[DFT (LDA)] niobium platinum sulfide NbPtS4 (P-3m1, No. 164): E_f = -0.86 eV per atom
[PBE+U] Co6VPO12 (P1, No. 1): E_f = -1.68 eV per atom
[DFT-PBEsol] wurtzite AlN (P63mc): E_f = -1.45 eV per atom; vs experiment: formation enthalpy = -318 kJ/mol, or -1.648 eV/atom (298.15 K)
[DFT-r2SCAN] TaW3S8 (P-6m2) (remark: doubtful: it includes the strain energy of another functional's geometry): E_f = -0.97 eV per atom
[DFT-PBE] Hg2Pb2Se3Te (Pm, No. 6) (remark: doubtful: it includes the strain energy of another functional's geometry): E_f = -0.37 eV per atom
[DFT-r2SCAN] Cd3GeS4 (R3m, No. 160): E_f = -0.59 eV per atom
[DFT-PBEsol] Pt2NiSi6 (Immm): E_f = -0.47 eV per atom
[DFT-PBE] CoNiGeSi (Pmmm) (remark: doubtful: it includes the strain energy of another functional's geometry): E_f = -0.09 eV per atom
[PET-OMAD-S (machine-learned potential)] BaAl2 intermetallic (P4/nmm, No. 129): E_f = -0.24 eV per atom
[PBE+rVV10L] 2H-SiC (P63mc): E_f = -0.27 eV per atom; vs experiment: SiC (3C, F-43m): formation enthalpy = -62.7 kJ/mol (298 K)
[PBE+U] potassium sodium nickel oxide K2NaNi2O4 (C2/c, No. 15): E_f = -1.32 eV per atom
[PET-MAD-S 1.6 (machine-learned potential)] RuCu2Al6 intermetallic (Cmmm, No. 65): E_f = -0.25 eV per atom
[DFT-r2SCAN] CdSnS2 (P4/nmm) (remark: doubtful: it includes the strain energy of another functional's geometry): E_f = -0.34 eV per atom
[DFT-PBEsol] indium copper oxide In3Cu5O4 (C2/m, No. 12) (remark: doubtful: it includes the strain energy of another functional's geometry): E_f = -0.37 eV per atom
[WC] MoSi4C5 (P3m1) (remark: doubtful: it includes the strain energy of another functional's geometry): E_f = -0.04 eV per atom
[optB88-vdW] Ge2S3Se (P3m1): E_f = -0.26 eV per atom
[r²SCAN+SOC] Ge2BiSbTe5 (P1, No. 1), P1 order with 67% unlike pairs (remark: doubtful: it includes the strain energy of another functional's geometry): E_f = -0.05 eV per atom
[DFT-PBEsol] HfZr3S8 (Amm2): E_f = -1.39 eV per atom
[DFT-PBE] Ni6ScAsP3 (P-6m2, No. 187): E_f = -0.60 eV per atom
[DFT-PBEsol] TaSiC2 (P3m1, No. 156): E_f = 0.02 eV per atom
[SevenNet-0 (machine-learned potential)] Ca2In2O5 (Ima2): E_f = -2.17 eV per atom
[DFT (LDA)] TaTiO4 (Cmmm): E_f = -3.42 eV per atom
[DFT-PBEsol] scandium aluminate (P4/mbm, No. 127): E_f = -3.32 eV per atom
[MACE-MPA-0+D3(BJ) (machine-learned potential)] yttrium gallium oxide YGaO3 (C2/m, No. 12): E_f = -2.93 eV per atom
[DFT-PBE] zirconium tantalum titanium silicide ZrTa2TiSi4 (Pmm2, No. 25) (remark: doubtful: it includes the strain energy of another functional's geometry): E_f = -0.35 eV per atom
[DFT-PBE] holmium manganese germanide HoMn9Ge2 (I41/amd, No. 141): E_f = -0.03 eV per atom
[DFT (LDA)] GaBNAs (Pmm2, No. 25): E_f = -0.31 eV per atom
[PET-MAD-S 1.6 (machine-learned potential)] Al3NAsSb (P3m1, No. 156): E_f = -0.32 eV per atom
[DFT-r2SCAN] W3CrB8 (P3m1) (remark: doubtful: it includes the strain energy of another functional's geometry): E_f = -0.32 eV per atom
[DFT (LDA)] MoTaAs2Cl2 (P-6m2, No. 187) (remark: doubtful: it includes the strain energy of another functional's geometry): E_f = -0.59 eV per atom
[MS2] scandium gallium aluminum nitride ScGaAlN3 (P3m1, No. 156) (remark: doubtful: it includes the strain energy of another functional's geometry): E_f = -1.10 eV per atom
[DFT-PBEsol] silver zinc hydride AgZnH2 (P4/mmm, No. 123): E_f = 0.48 eV per atom